Computed values

SnWO5 (Pm) (+3.6% uniaxial strain along [001]) was studied in DFT-PBEsol, where its cell volume per atom equals 14.0 A^3/atom.